Simulation summary

crystal; space group; case; functional; density of states within about 0.4 eV of the Fermi energy [states/eV per atom]; spin polarisation near the Fermi level [%]; maximum local spin moment [μ_B]
Re2W2Se7Te; P3m1; -; PBE+D3(BJ); 0.477; 17.62; 0.394
Co8NbTa2Ti; R3m; +0.8% strain applied along the [0001] axis; r²SCAN+rVV10; 1.082; 1.91; 1.436